Formula	Symmetry	Functional	Remark	Bulk over shear modulus	Longitudinal sound speed [km/s]	Transverse sound speed [km/s]	Mean sound speed [km/s]	Debye temperature [K]	Minimum lattice thermal conductivity [W/(m K)]
Mn$_{2}$Al$_{13}$	P$\bar{1}$	r²SCAN	metallic, and in good metals electrons carry most of the heat	1.98	6.64	3.65	4.07	485	1.2
Sc2PTe	R-3m	r²SCAN	metallic, and in good metals electrons carry most of the heat	1.47	5.82	3.47	3.84	409	0.91
K$_{3}$Ir$_{2}$O$_{6}$	R$\bar{3}$	r²SCAN	-	2.45	4.06	2.09	2.34	275	0.71
CrPd$_{4}$Au	C2/m	r²SCAN	metallic, and in good metals electrons carry most of the heat	3.56	4.33	1.96	2.21	265	0.75
Ti$_{3}$SnO	Cmcm	r²SCAN	metallic, and in good metals electrons carry most of the heat	3.02	5.80	2.78	3.13	379	1.0
Sc$_{3}$Ag$_{3}$Sb$_{4}$	I$\bar{4}$3d	r²SCAN	-	2.79	4.04	1.99	2.23	235	0.56
Cr4GaAlC2	P-6m2	r²SCAN	metallic, and in good metals electrons carry most of the heat	1.31	7.45	4.59	5.06	671	1.8
MgCoSb	R-3m	r²SCAN	metallic, and in good metals electrons carry most of the heat	1.38	4.93	3.00	3.31	376	0.88